DFT results

gaseous TaClBr, name: bromochlorotantalum
functional: ωB97X-D3(BJ)
remark: a ground state's spin is unsure
Hirshfeld charge of the tantalum atom: 0.34 e
Hirshfeld charge of the chlorine atom: -0.18 e
Hirshfeld charge of the bromine atom: -0.16 e
Hirshfeld spin density on Ta: 2.94
Hirshfeld spin density on Cl: 0.03
Hirshfeld spin density on Br: 0.03